Calculations on the reaction O-WF5* + HCOOH → O-WF4(O2CH)* + HF (co-reactant's ligand exchange; following O-H* + WF6 → O-WF5* + HF; the grafted W is bonded to one O of the surface) on α-cristobalite SiO2(101) at a hydroxyl coverage of 4.9 nm⁻² (one OH per silanol Si) (lateral cell size 1.63 nm²) with rev-vdW-DF2//r2SCAN+rVV10 (remark: r2SCAN+rVV10 missed its lab check on barriers; a higher saddle may lie on the way) yield an activation energy from the adsorbed state of 1.10 eV, a ΔE‡ relative to separated reactants of 0.32 eV, a reverse barrier height measured from the adsorbed product state of 0.48 eV and a maximum rise in energy from any state to a later one on the full reaction and desorption profile of 1.15 eV.